Simulation summary

Calculations on NaIO2H2 in Cmcm, no. 63 (same cell size and shape as NaIO2F2) with LAK yield a calculated band gap E_g of 2.95 eV.
With GW (G₀W₀@PBE), we obtain for B1 cesium hydride a calculated band gap E_g of 4.18 eV. As measured, it has a band gap of 4.4 eV (at zero pressure).